Task: estimate the DFT-PBE result for rhombohedral LN (No. 161).
Answer: elastic constant C44 47.72 GPa, Poisson's ratio (Hill average) 0.270, longitudinal speed of sound in a polycrystal 6.317 km/s, transverse speed of sound in a polycrystal 3.546 km/s and elastic Debye temperature 530.3 K
Experimentally, it has a C44 of 60 GPa (trigonal, 298 K), a Poisson's ratio of 0.25, a longitudinal speed of sound of 6570 m/s, a transverse speed of sound of 3600 m/s, or 3.6 km/s (single crystal, quasi-shear wave, about 5 deg from Z axis in Y-Z plane) and a Debye temperature of 503 K.